the gas-phase dissociative ionization e⁻ + SnH2(py) → SnH2⁺ (as loosely held pieces) + pyridine + 2 e⁻, py: pyridine by CCSD(T)//ωB97X-D3(BJ) (remark: not checked against measurements) -> minimum energy thermochemically required for the reaction at 0 K 8.70 eV
reaction SiH2=NH(g) + e⁻ → SiH2N(g) + H⁺(g) + 2e⁻, parent molecule: silanimine by r²SCAN-D4//ωB97X-D3(BJ) (remark: not checked against measurements) -> minimum energy thermochemically required for the reaction at 0 K 18.06 eV
the gas-phase dissociative ionization e⁻ + SiMe(OSiH3) → SiMe + SiH3O⁺ (rearranged) + 2 e⁻ by r²SCAN-D4//ωB97X-D3(BJ) (remark: not checked against measurements) -> minimum energy thermochemically required for the reaction at 0 K 11.54 eV
gas-phase dissociative electron attachment e⁻ + GaMe(SMe) → GaMe + SMe⁻ by ωB97M-V//ωB97X-D3(BJ) (remark: not checked against measurements) -> minimum energy thermochemically required for the reaction at 0 K -0.06 eV